Calculated properties

Formula	Case	Method	Remark	Electron affinity [eV]
Bi2SbAsSe3Te3	freestanding sheet	LDA	doubtful	5.0